Calculated properties

The reaction Ge2H6(g) → GeH3* + GeH3* (dissociative adsorption) at the two atoms of one dimer (bare Si and bare Si) on (001)-(2×1) surface of Si<sub>0.75</sub>Ge<sub>0.25</sub>, hydrogen-terminated away from the reaction site (slab model with a 2.41 nm² lateral cell) was studied in r2SCAN+rVV10 (remark: a structure isn't fully relaxed; one random arrangement of the alloy), where its Ge-Si distance at the transition state (a bond that the reaction forms, shorter of two) equals 2.61 Å, its Ge-Si distance at the transition state (a bond that the reaction forms, longer of two) equals 3.30 Å, its Ge-Ge distance at the transition state (a bond that the reaction breaks) equals 2.64 Å and its lower bound on the transition state's imaginary frequency equals 186 cm-1.